Formula	Space group	System	Theory	Remark	Surface formation energy [J/m^2]
Cu5GaTe4	I-42m	(112) surface	r²SCAN+rVV10	-	0.22
scandium aluminate	No. 161	(0001)-oriented surface	r²SCAN	may be polar	1.99
RuBe3	Pmma	(111) surface	r²SCAN	may be polar	2.87
Ca2La3GeAs2N	No. 63	(011)-oriented surface	r²SCAN	-	0.82
CsInSb4	C2	(001) surface	r²SCAN+rVV10	-	0.27
YCrB4	Pbam	(010) surface	r²SCAN+rVV10	-	3.28
Ti4TaN5	R3m	(01-15) surface	r²SCAN	-	2.18
Ta2W3Ge2Si8	No. 139	(105)-oriented surface	r²SCAN+rVV10	-	2.37
La2RhIrO6	No. 12	(11-1)-oriented surface	r²SCAN	-	1.39
vanadium pentasulfide	No. 43	(100)-oriented surface	r²SCAN	-	0.27
InSnGeAs	R3m	(11-26) surface	r²SCAN+rVV10	-	0.85
LiCa5BiS2F10	No. 107	(103)-oriented surface	r²SCAN+rVV10	-	0.68
PbSn3O8	No. 148	(02-21)-oriented surface	r²SCAN+rVV10	-	1.38
MgCo	No. 227	(311)-oriented surface	r²SCAN	-	1.42
BaGeTeO6	No. 149	(11-22)-oriented surface	r²SCAN	-	0.88
Sn3WO6	No. 12	(100)-oriented surface	r²SCAN	-	0.17
SnSb2	No. 65	(110)-oriented surface	r²SCAN+rVV10	-	0.54
Be8Si3	No. 72	(031)-oriented surface	r²SCAN	perhaps lowered by a distortion	0.37
CdGa6As4Se4	No. 216	(331)-oriented surface	r²SCAN+rVV10	-	0.75
Sn2Ge3SiO12	Cmm2	(100) surface	r²SCAN	-	1.12
SrWON2	No. 33	(012)-oriented surface	r²SCAN	may be polar	2.05
PtSiS3	No. 12	(101)-oriented surface	r²SCAN+rVV10	-	0.19
tungsten diselenide	No. 160	(0001)-oriented surface	r²SCAN+rVV10	-	0.19
SrCuP3	No. 19	(012)-oriented surface	r²SCAN	-	0.62
Ba4PdAs2	No. 122	(112)-oriented surface	r²SCAN+rVV10	-	0.65
delafossite LaCuO2	R-3m	(01-12) surface	r²SCAN	-	0.60
(C2H6)(CH4)(HCl)2(PCl2F)	No. 1	(1-10)-oriented surface	r²SCAN+rVV10	-	0.08
rubidium auride	No. 225	(210)-oriented surface	r²SCAN+rVV10	-	0.26
In4Se5	No. 87	(211)-oriented surface	r²SCAN	-	0.28
ZnIn4ON4	Cmc21	(510) surface	r²SCAN+rVV10	-	1.54
Sr2AgSb	No. 225	(110)-oriented surface	r²SCAN+rVV10	-	0.68
Ag2MgTe2	R-3m	(01-15) surface	r²SCAN+rVV10	-	0.48